First-principles data

compound	symmetry	method	energy of formation [eV/atom]
Ba3V2O8	R-3m	PBE	-2.90